First-principles data

[evGW0 from PBE] SiPN3 in P21: minimum direct band gap (evGW0) = 6.86 eV
[evGW0 from PBE] lithium zinc thiophosphate in No. 82: minimum direct band gap (evGW0) = 5.05 eV
[evGW0 from r²SCAN] Cs2 H17 in No. 143: minimum direct band gap (evGW0) = 5.94 eV
[evGW0 from PBE] Br2 Pt2 Se1 in No. 15: minimum direct band gap (evGW0) = 1.76 eV
[evGW0 from PBE] SrP2O6 in C2: minimum direct band gap (evGW0) = 9.26 eV
[evGW0 from PBE] C4 Mg1 Na2 in No. 115: minimum direct band gap (evGW0) = 7.25 eV
[evGW0 from PBE] Hg1 Na2 O2 in No. 139: minimum direct band gap (evGW0) = 3.69 eV
[evGW0 from r²SCAN] B6 Ba3 O16 Si2 in No. 2: minimum direct band gap (evGW0) = 9.11 eV
[evGW0 from r²SCAN] Mg2SCl2 in P-3m1: minimum direct band gap (evGW0) = 6.78 eV
[evGW0 from r²SCAN] Rb2ZrBr4Cl2 in I4/mmm: minimum direct band gap (evGW0) = 5.59 eV
[evGW0 from PBE] CaH(BH4) in Pmn21: minimum direct band gap (evGW0) = 6.62 eV
[evGW0 from PBE] NaCaSb in F-43m: minimum direct band gap (evGW0) = 2.80 eV